PET-MAD corrected by r²SCAN run on gallium vanadate in Fd-3m, temperature: 1200 finished: magnitude of the mean linear thermal expansion coefficient from 300 to 1200 K = 8.8 ppm/°C
r²SCAN+rVV10 run on TlInI2 in Amm2 finished: magnetic moment = 0.00 Bohr magnetons per atom